{"compound": "hydroxylated α-cristobalite SiO2(101) (single silanols, 4.9 OH/nm²)", "system": "reaction O-H* + WCl6 → O-WCl5* + HCl (first ligand exchange), 1.63 nm² cell", "method": "HSE06-D3(BJ)//r2SCAN+rVV10 with a ωB97M-V cluster correction", "remark": "r2SCAN+rVV10 missed its lab check on barriers; a lower path may exist", "activation barrier (largest energy increase from a minimum to a saddle) [eV]": 0.67, "transition-state energy relative to the separated reactants [eV]": 0.03, "reverse energy barrier, maximum climb from a local minimum to a saddle point [eV]": 1.18, "overall barrier Eb (biggest climb from any state to a downstream state, up to and including desorption) [eV]": 0.67}
{"compound": "otherwise H-covered Ge(001) with a (2×1) reconstruction", "system": "reaction SiH2Br2(g) → SiH2Br* + Br* (dissociative adsorption) at the two atoms of one dimer (bare Ge and bare Ge), 2.56 nm² cell", "method": "HSE06-D3(BJ)//r2SCAN+rVV10 with a ωB97M-V cluster correction", "remark": "r2SCAN+rVV10 missed its lab check on barriers; a barrierless path may exist", "Ea from the adsorbed state [eV]": 0.29, "transition-state energy relative to the separated reactants [eV]": -0.30, "reverse activation energy [eV]": 1.57, "Ea,overall (largest energy increase from any state to a later one) [eV]": 0.29}
{"compound": "β-Si3N4(0001) bearing 6.0 NH2 groups and 6.0 NH groups per nm²", "system": "reaction N-Si(SiCl3)Cl2* + N2H4 → N-Si(SiCl3)Cl(NHNH2)* + HCl (co-reactant's ligand exchange; following N-H* + Si2Cl6 → N-Si(SiCl3)Cl2* + HCl; the grafted Si is bonded to one NH of the surface; SiCl3 = trichlorosilyl), 1.50 nm² cell", "method": "HSE06-D3(BJ)//r2SCAN+rVV10", "remark": "r2SCAN+rVV10 missed its lab check on barriers; a higher saddle may lie on the way", "Ea from the adsorbed state [eV]": 0.90, "transition-state energy relative to the separated reactants [eV]": 0.18, "barrier for the back reaction of the adsorbed products [eV]": 0.85, "max(Ej − Ei) over all states i and later states j of the reaction path, including the desorbed state [eV]": 1.13}
{"compound": "hydroxylated α-phase Al2O3(0001) at 15.3 bridging OH per nm²", "system": "reaction O-H* + O-Ga(OH)2* → (O)2Ga(OH)* + H2O (condensation; following O-H* + GaMe3 → O-GaMe2* + CH4 and then O-GaMe2* + H2O → O-GaMe(OH)* + CH4 and then O-GaMe(OH)* + H2O → O-Ga(OH)2* + CH4; the grafted Ga is bonded to one O and one OH of the surface), 1.37 nm² cell", "method": "r2SCAN+rVV10", "remark": "not checked against measurements", "reaction barrier [eV]": 0.80, "transition-state energy relative to the adsorbed products [eV]": 0.46}
{"compound": "hydroxylated m-HfO2(001) surface with 7.6 nm⁻² of bridging OH", "system": "reaction O-H* + O-SiCl3* → (O)2SiCl2* + HCl (later ligand exchange; following O-H* + SiCl4 → O-SiCl3* + HCl; the grafted Si is bonded to two O and one OH of the surface), 1.06 nm² cell", "method": "RPBE//r2SCAN+rVV10", "remark": "r2SCAN+rVV10 missed its lab check on barriers; the forward barrier counts from a state in which a bond has already changed", "E_act, referenced to an intermediate [eV]": 0.86, "reverse activation barrier from an intermediate [eV]": 0.72, "overall barrier Eb (biggest climb from any state to a downstream state, up to and including desorption) [eV]": 0.86}
{"compound": "(2×1)-reconstructed Si0.5Ge0.5(100) surface with each dimer atom terminated by one hydrogen atom", "system": "etch step (*Ge)2(*SiH)Ge• + C2F6(g) → (*Ge)2(*SiH)GeF + CF3(CF2)(g) (the dangling bond taking F from C2F6), 1.22 nm² cell", "method": "HSE06-D3(BJ)//r2SCAN+rVV10", "remark": "this method missed its lab check on barriers; one random arrangement of the alloy; semilocal DFT tends to lower or remove radicals' barriers", "Ea (from the adsorbed state) [eV]": 1.54, "transition-state energy relative to the separated reactants [eV]": 1.34, "transition-state energy relative to the adsorbed products [eV]": 1.02, "max(E_later − E_earlier) over all pairs of states on the reaction pathway, desorption included [eV]": 1.54}
{"compound": "(01-12) surface of α-AlF3 at its pentacoordinate site", "system": "ligand transfer F* + AlCl(CH3)2 → CH3* + AlFCl(CH3), which hands CH3 to a top Al atom (originally bonded to 5 F), 1.92 nm² cell", "method": "RPBE//r2SCAN+rVV10", "remark": "r2SCAN+rVV10 missed its lab check on barriers; a higher saddle may lie on the way; a lower path may exist; the saddle may be that of another motion", "Ea from the adsorbed state [eV]": 1.10, "transition-state energy relative to the separated reactants [eV]": 0.11, "ETS − E_products(ads) [eV]": 0.36}
{"compound": "AlN(0001) surface, elsewhere covered by H", "system": "reaction N2H4(g) + C2H5* → N2H3* + C2H6(g) (exchange with a surface group; the molecule's H atom bonds to the surface group's C atom, and the rest of the molecule stays on the surface) at a surface Al atom, H on three top atoms in four, a neighbouring Al bears H, 1.00 nm² cell", "method": "RPBE//r2SCAN+rVV10", "remark": "not checked against measurements; the surface rearranged as it relaxed", "activation energy Ea measured from the adsorbed state [eV]": 1.60, "transition-state energy relative to the separated reactants [eV]": -0.01, "transition-state energy relative to the adsorbed products [eV]": 2.24}
{"compound": "(100) silicon with a 2×1 dimer reconstruction and every dimer atom singly H-terminated", "system": "etch step Br2(g) → Br (held as an anion, near the surface but with no covalent bond to it) + Br (on a further Si and a further Si), with the surface's Si-Si parted (the first reaction of Br2 near the Si-Si back bond of (*Si)2(*SiH)SiBr), 1.18 nm² cell", "method": "rev-vdW-DF2//r2SCAN+rVV10", "remark": "r2SCAN+rVV10 missed its lab check on barriers; another bond may react more easily", "Ea (from the adsorbed state) [eV]": 0.28, "transition-state energy relative to the separated reactants [eV]": -0.14, "reverse activation energy [eV]": -0.02, "overall activation barrier ΔE‡ (largest uphill difference between any state and a subsequent one) [eV]": 0.30}
{"compound": "otherwise clean GaN(10-10), one Si in the nearest like top site (not bonded to the site)", "system": "reaction CH3* + H* → CH4(g) (recombinative desorption) at two bonded surface atoms (Ga-CH3 and N-H), 1.32 nm² cell", "method": "RPBE//r2SCAN+rVV10", "remark": "r2SCAN+rVV10 missed its lab check on barriers", "ΔE‡ [eV]": 2.35, "barrier for the back reaction of the adsorbed products [eV]": 1.12}
{"compound": "clean InAs(110)", "system": "reaction Te (adatom) + As (top layer) → Te (top layer) + As (adatom) (an adatom's exchange into the top layer), 1.57 nm² cell", "method": "r2SCAN+rVV10", "remark": "not checked against measurements", "ΔE‡ [eV]": 0.66, "reverse activation energy [eV]": 0.51}
{"compound": "clean InP (110) facet", "system": "reaction GeH4(g) → GeH3* + H* (dissociative adsorption; GeH3 goes to the In atom and H to the P atom) at two bonded surface atoms (bare In and bare P), 1.47 nm² cell", "method": "rev-vdW-DF2//r2SCAN+rVV10", "remark": "r2SCAN+rVV10 missed its lab check on barriers", "Ea from the adsorbed state [eV]": 1.23, "transition-state energy relative to the separated reactants [eV]": 0.92, "reverse activation energy [eV]": 1.27, "Ea,overall (largest energy increase from any state to a later one) [eV]": 1.23}